First-principles data

With r2SCAN meta-GGA, we obtain for Ga2In2N3As in #156 (uniaxial strain ε = -1.6% along [0001]) an a-axis length of 3.584 angstrom, a lattice constant c of 11.51 angstrom, a density of 6.303 g/cm^3, an average distance from each atom to its closest neighbor of 2.063 angstrom, a shortest N–neighbor distance in the first coordination shell of 1.925 angstrom and a maximum distance from N to its first-shell neighbors of 2.174 angstrom.
With M06-2X, we obtain for SiCl4 in I-43m (on the lattice of SiBr4) a calculated smallest valence-to-conduction band gap at the same k-point of 10.10 eV and a median ħω of optical transitions of 15.36 eV.
With HSE06 hybrid DFT, we obtain for Ca4Al4P4CN3 in I4mm (on the lattice of Ca4Fe4P4CN3) a calculated E_g of 0.00 eV.
Calculations on U2Ru2Ga in P4/mbm with PET-OMat-S (machine-learned potential) (remark: without LO-TO splitting) yield a maximum zone-center phonon frequency (no LO-TO splitting) of 168 1/cm.
Calculations on GaY3O6 in #36 (uniaxial strain ε = +2.4% along [100]) with HSE06 hybrid DFT yield a volume of 13.4 Å³ per atom.
Calculations on Fe2Pt7 in P-31m (+1% uniaxial strain along [0001]) with MEAM (force field) yield a volume of 14.4 Å³ per atom.
With DFT (PBEsol), we obtain for orthorhombic zinc germanium nitride (uniaxial strain ε = +1% along [001]) a calculated smallest valence-to-conduction band gap at the same k-point of 1.759 eV. When unstrained ZnGeN2 (Pna21) is measured, the band gap is 3.4 eV (photoluminescence).
With HSE06 hybrid DFT, we obtain for Ru2P2SeS in #2 (P-1 site ordering, fraction of unlike pairs = 57%) a volume of 15.3 Å³ per atom.